Simulation summary

## trigonal SnDySbO6 (P312, trigonal)
DFT-HSE06 results
mass density: 7.06 g/cc
energy above the convex hull of competing phases: 15 meV atom⁻¹